{"compound": "magnesium cobalt oxide (Mg7Co2O9)", "space_group": "I4/mmm, No. 139", "method": "r2SCAN+U", "largest local moment [Bohr magnetons]": 2.57, "μ0M [T]": 0.00, "energetic preference for ferromagnetism over the lowest-lying alternative ordering [meV per magnetic atom]": -74}
{"compound": "Mo3OTe3", "space_group": "R-3, No. 148", "method": "r²SCAN", "largest local moment [Bohr magnetons]": 0.14, "μ0M [T]": 0.07, "Fermi-level spin polarization magnitude [%]": 19, "energetic preference for ferromagnetism over the lowest-lying alternative ordering [meV per magnetic atom]": 4.2}
{"compound": "Ca8Ni15SiO24(O2)8", "space_group": "Cm", "method": "r2SCAN+U", "remark": "the magnetic order is undecided", "largest local moment [Bohr magnetons]": 1.17, "μ0M [T]": 0.00, "Fermi-level spin polarization magnitude [%]": 0.00, "energetic preference for ferromagnetism over the lowest-lying alternative ordering [meV per magnetic atom]": -1}
{"compound": "ytterbium titanium oxide (YbTi8O6)", "space_group": "P2/m, No. 10", "method": "r²SCAN", "remark": "the magnetic order is undecided", "largest local moment [Bohr magnetons]": 0.26, "μ0M [T]": 0.02, "Fermi-level spin polarization magnitude [%]": 50, "energetic preference for ferromagnetism over the lowest-lying alternative ordering [meV per magnetic atom]": 0.0}
{"compound": "silver palladium oxide (AgPdO2)", "space_group": "I41/amd, No. 141", "method": "r²SCAN", "remark": "the magnetic order is undecided", "largest local moment [Bohr magnetons]": 0.20, "μ0M [T]": 0.00, "Fermi-level spin polarization magnitude [%]": 0.00, "energetic preference for ferromagnetism over the lowest-lying alternative ordering [meV per magnetic atom]": -2}
{"compound": "Ni5Tl2Ga", "space_group": "I4/mmm", "method": "r²SCAN", "remark": "the magnetic order is undecided", "largest local moment [Bohr magnetons]": 0.53, "μ0M [T]": 0.14, "Fermi-level spin polarization magnitude [%]": 8, "energetic preference for ferromagnetism over the lowest-lying alternative ordering [meV per magnetic atom]": 3.4}
{"compound": "La2PdGa intermetallic", "space_group": "Pmma, No. 51", "method": "r²SCAN", "largest local moment [Bohr magnetons]": 0.06, "μ0M [T]": 0.03, "Fermi-level spin polarization magnitude [%]": 1}
{"compound": "GdCd11O7NS4", "space_group": "P1", "method": "r²SCAN", "remark": "the magnetic order is undecided", "largest local moment [Bohr magnetons]": 6.80, "μ0M [T]": 0.18, "energetic preference for ferromagnetism over the lowest-lying alternative ordering [meV per magnetic atom]": 0.0}
{"compound": "cesium yttrium oxide (Cs5Y4O8)", "space_group": "R-3m, No. 166", "method": "r2SCAN+rVV10", "remark": "the magnetic order is undecided", "largest local moment [Bohr magnetons]": 0.10, "μ0M [T]": 0.01, "Fermi-level spin polarization magnitude [%]": 13}
{"compound": "CaCuSe4O10", "space_group": "P-1", "method": "r2SCAN+U+rVV10", "largest local moment [Bohr magnetons]": 0.69, "μ0M [T]": 0.00, "energetic preference for ferromagnetism over the lowest-lying alternative ordering [meV per magnetic atom]": -2}
{"compound": "gadolinium copper gallium oxide (Gd8CuGa7O24)", "space_group": "P21/c, No. 14", "method": "r²SCAN", "remark": "the magnetic order is undecided", "largest local moment [Bohr magnetons]": 6.86, "μ0M [T]": 0.68, "energetic preference for ferromagnetism over the lowest-lying alternative ordering [meV per magnetic atom]": -4}
{"compound": "Ti2ZnSb3", "space_group": "P-4m2", "method": "r²SCAN", "remark": "the magnetic order is undecided", "largest local moment [Bohr magnetons]": 0.24, "energetic preference for ferromagnetism over the lowest-lying alternative ordering [meV per magnetic atom]": -2}
{"compound": "cadmium chromium iridium sulfide (Cd2Cr3IrS8)", "space_group": "C2/m, No. 12", "method": "r²SCAN", "largest local moment [Bohr magnetons]": 2.79, "μ0M [T]": 0.00, "energetic preference for ferromagnetism over the lowest-lying alternative ordering [meV per magnetic atom]": -7}
{"compound": "Sn3XeO40H88Cl24", "space_group": "P-1, No. 2", "method": "r2SCAN+rVV10", "remark": "the magnetic order is undecided", "largest local moment [Bohr magnetons]": 0.35, "μ0M [T]": 0.01}
{"compound": "YCo2Ga intermetallic", "space_group": "Pmma, No. 51", "method": "r²SCAN", "remark": "the magnetic order is undecided", "largest local moment [Bohr magnetons]": 1.90, "μ0M [T]": 0.00, "Fermi-level spin polarization magnitude [%]": 0.00, "energetic preference for ferromagnetism over the lowest-lying alternative ordering [meV per magnetic atom]": -1}
{"compound": "MnSi2O6", "space_group": "C2/c, No. 15", "method": "r²SCAN", "largest local moment [Bohr magnetons]": 2.38, "μ0M [T]": 0.00, "energetic preference for ferromagnetism over the lowest-lying alternative ordering [meV per magnetic atom]": -5}
{"compound": "Ni10Ge2BTe3", "space_group": "Amm2, No. 38", "method": "r²SCAN", "remark": "the magnetic order is undecided", "largest local moment [Bohr magnetons]": 0.27, "μ0M [T]": 0.04, "Fermi-level spin polarization magnitude [%]": 17, "energetic preference for ferromagnetism over the lowest-lying alternative ordering [meV per magnetic atom]": 0.0}
{"compound": "GaVO2", "space_group": "R-3m", "method": "r²SCAN", "largest local moment [Bohr magnetons]": 1.34, "μ0M [T]": 0.00, "Fermi-level spin polarization magnitude [%]": 0.00, "energetic preference for ferromagnetism over the lowest-lying alternative ordering [meV per magnetic atom]": -26}
{"compound": "cobalt disilicide", "space_group": "P4/mmm, No. 123", "method": "r²SCAN", "remark": "the magnetic order is undecided", "largest local moment [Bohr magnetons]": 0.56, "μ0M [T]": 0.00, "Fermi-level spin polarization magnitude [%]": 0.00, "energetic preference for ferromagnetism over the lowest-lying alternative ordering [meV per magnetic atom]": -0.4}
{"compound": "cobalt iron nitride (CoFeN)", "space_group": "P4mm, No. 99", "method": "r²SCAN", "remark": "the magnetic order is undecided", "largest local moment [Bohr magnetons]": 2.83, "μ0M [T]": 0.00, "Fermi-level spin polarization magnitude [%]": 0.00, "energetic preference for ferromagnetism over the lowest-lying alternative ordering [meV per magnetic atom]": -4}
{"compound": "lithium aluminum vanadium oxide (Li2Al2VO5)", "space_group": "P-1, No. 2", "method": "r2SCAN+U", "largest local moment [Bohr magnetons]": 2.20, "μ0M [T]": 0.00, "energetic preference for ferromagnetism over the lowest-lying alternative ordering [meV per magnetic atom]": -189}
{"compound": "Co2Ir3 intermetallic", "space_group": "P63/mmc, No. 194", "method": "r²SCAN", "largest local moment [Bohr magnetons]": 2.08, "μ0M [T]": 0.00, "Fermi-level spin polarization magnitude [%]": 0.00, "energetic preference for ferromagnetism over the lowest-lying alternative ordering [meV per magnetic atom]": -35}
{"compound": "Ni3Be2 intermetallic", "space_group": "P4/mmm, No. 123", "method": "r²SCAN", "remark": "the magnetic order is undecided", "largest local moment [Bohr magnetons]": 0.84, "μ0M [T]": 0.17, "Fermi-level spin polarization magnitude [%]": 35, "energetic preference for ferromagnetism over the lowest-lying alternative ordering [meV per magnetic atom]": 0.0}
{"compound": "diiron silicide", "space_group": "P-3m1, No. 164", "method": "r²SCAN", "largest local moment [Bohr magnetons]": 2.83, "μ0M [T]": 0.00, "Fermi-level spin polarization magnitude [%]": 0.00, "energetic preference for ferromagnetism over the lowest-lying alternative ordering [meV per magnetic atom]": -27}
{"compound": "Ba8Ga3 intermetallic", "space_group": "C2/m, No. 12", "method": "r2SCAN+rVV10", "largest local moment [Bohr magnetons]": 0.30, "μ0M [T]": 0.03, "Fermi-level spin polarization magnitude [%]": 68}
{"compound": "MnNiRh2Ga2 intermetallic", "space_group": "Immm, No. 71", "method": "r²SCAN", "largest local moment [Bohr magnetons]": 3.87, "μ0M [T]": 0.73, "Fermi-level spin polarization magnitude [%]": 38, "energetic preference for ferromagnetism over the lowest-lying alternative ordering [meV per magnetic atom]": 28}
{"compound": "TaNi intermetallic", "space_group": "R-3m, No. 166", "method": "r²SCAN", "remark": "the magnetic order is undecided", "largest local moment [Bohr magnetons]": 0.54, "μ0M [T]": 0.11, "Fermi-level spin polarization magnitude [%]": 3, "energetic preference for ferromagnetism over the lowest-lying alternative ordering [meV per magnetic atom]": 0.0}
{"compound": "La6Sn6V5S22", "space_group": "P-1", "method": "r2SCAN+D4", "largest local moment [Bohr magnetons]": 1.78, "μ0M [T]": 0.00, "Fermi-level spin polarization magnitude [%]": 0.00}
{"compound": "Ba10La2Cu3O6N6", "space_group": "Immm", "method": "r²SCAN", "remark": "the magnetic order is undecided", "largest local moment [Bohr magnetons]": 0.14, "μ0M [T]": 0.02, "Fermi-level spin polarization magnitude [%]": 86}
{"compound": "strontium magnesium silicide (Sr2MgSi2)", "space_group": "P4/mbm, No. 127", "method": "r²SCAN", "remark": "the magnetic order is undecided", "largest local moment [Bohr magnetons]": 0.05, "μ0M [T]": 0.05, "Fermi-level spin polarization magnitude [%]": 16}
{"compound": "FeMgLaBaO5", "space_group": "P4mm, No. 99", "method": "HSE", "largest local moment [Bohr magnetons]": 3.76, "μ0M [T]": 0.00, "energetic preference for ferromagnetism over the lowest-lying alternative ordering [meV per magnetic atom]": -154}
{"compound": "La7Pt4Sn2 intermetallic", "space_group": "I4cm, No. 108", "method": "r²SCAN", "largest local moment [Bohr magnetons]": 0.04, "μ0M [T]": 0.02, "Fermi-level spin polarization magnitude [%]": 1}